DFT results

## HfO2 [Pca21], Ti on Hf's site next to interstitial O, charge +1, spin 1/2, about C1 symmetry, nucleus: Ti with 8 O at 1.91 to 2.70 Å, part of the defect, 2.16 Å from the atom with the most spin
HSE06 results
remark: transition-metal guests' couplings missed their lab check; this charge is never the stable one; the electron may be partly the host's own
principal ⁴⁷Ti hyperfine value (smallest in size): 1.35 MHz
principal ⁴⁷Ti hyperfine value (middle in size): 1.54 MHz
principal ⁴⁷Ti hyperfine value (largest in size): 2.12 MHz
core-polarization part of the isotropic ⁴⁷Ti hyperfine coupling: -0.62 MHz